## rocksalt indium(II) selenide
r2SCAN results
formation energy: -0.5 eV per atom
experiment: InSe (phase not stated): formation enthalpy = -28 kcal/mol, or -0.607 eV/atom (298 K)

## tetragonal Hf2IrNi (P4/mmm, tetragonal)
PBEsol results
volume: 16 Å³ per atom

## orthorhombic strontium zirconium oxide (Pnma, orthorhombic), under uniaxial strain of -0.75% in the [010] direction
PBEsol results
remark: doubtful
hole mass (harmonic mean over directions): 3.302 m_e

## orthorhombic Sr3ZrSn2O9 (Cmmm, orthorhombic)
HSE06@PBE results
calculated smallest direct gap: 4.711 eV